Computed values

DD-r2SCAN predicts that N_i in beta-N4Si3 (space group #176) (net spin moment: 0 μB for charge -1, 1 μB for charge -2, metastable defect configuration for charge -1) (remark: one charge is never the lowest (negative U); from an extrapolated curve; such values missed their lab check) has an E_rel (q = -2, from the q = -1 geometry) of 4.37 eV and a Huang–Rhys factor S for relaxation in charge state -2 from the geometry of charge state -1 of 69.
ωB97X-D3(BJ) predicts that gaseous In(C5Me5)Me⁻ (singlet, rearranged, anion of: methyl(pentamethylcyclopentadienyl)indium) (remark: a structure keeps a stray imaginary mode) has a net atomic charge of indium in the Hirshfeld scheme of 0.12 e.
scalar-relativistic MP2 gives a free pair of neutral carbon and tantalum atoms (lowest electronic state found, classical scattering, repulsive part of the potential, vs. center-of-mass energy) (remark: not checked against measurements) a diffusion cross-section Q⁽¹⁾ at E = 100 eV of 2.56 Å², a diffusion cross-section Q⁽¹⁾ at E = 300 eV of 1.56 Å², a diffusion cross-section Q⁽¹⁾ at E = 1000 eV of 0.779 Å² and a diffusion cross-section Q⁽¹⁾ at E = 3000 eV of 0.365 Å².
r2SCAN on r2SCAN+rVV10 geometries predicts that a free-standing (100) film of 6 cation layers cut from non-polar orthorhombic (Pbcn) ZrO2 (indexed on a 5.0 × 5.6 × 5.2 Å cell, with 2 H2O taken up on each face per 29 Å² cell) (remark: not checked against measurements) has an energy of the parent bulk crystal relative to the bulk monoclinic (P21/c) phase of 125.9 meV per cation.
HSE06 ΔSCF on r2SCAN+rVV10 geometries gives an O atom (bonded to H and C, and to Hf of the surface) of intact adsorbed EtOH on amorphous HfO2 with 6.7 OH per nm² (coverage 0.84 per nm²) (remark: not checked against measurements; one small patch, and a learned potential made the glass) a core-level O 1s binding-energy shift (relative to O bonded to H and C in gaseous EtOH) of -0.69 eV.
DD-PBE0 on HSE06 geometries predicts that Cu on Si's site in alpha-quartz SiO2 (space group P3221) (charge +1, spin 2, about C2 symmetry, nucleus: Cu with 4 O at 1.74 to 1.99 Å, part of the defect and with the most spin) (remark: transition-metal guests' couplings missed their lab check; a lower, rearranged state exists; much of the isotropic part may be the PAW potential's error; the orbital term is left out, and may be large) has a ⁶³Cu isotropic hyperfine constant of -75.1 MHz.
ωB97M-V/SMD//B3LYP-D4 with no outer waters gives the aqueous species HfCl2(OH)4²⁻ (octahedral, S = 0) an IAO charge on Hf of 1.50 e, an average IAO charge per Cl ligand of -0.66 e, a ⟨q_IAO⟩ of the OH ligands of -0.55 e and an intrinsic atomic orbital (IAO) charge of the most positive hydrogen of 0.383 e.
r2SCAN predicts that an In atom (bonded to 5 O; 2.97 Å from the defect) at interstitial H (charge -1; as a hydroxyl; nearest metals Zn at 2.6 Å, Ga at 2.7 Å, In at 2.7 Å, Zn at 2.8 Å and Ga at 2.8 Å) in InGaZnO4 in the amorphous phase (remark: not checked against measurements; a learned potential made the glass; metals trap two of the electrons, and in HSE06 such forms are almost never as stable as charge +1; without the cell's charged background, about 0.2 eV higher per unit of positive charge; with the core hole its sign may differ) has an initial-state indium 1s core-electron binding energy minus its mean value in the film without defects of 0.01 eV and an initial-state contribution to the In 1s binding energy shift, referenced to the same atom with no defect present of -0.34 eV.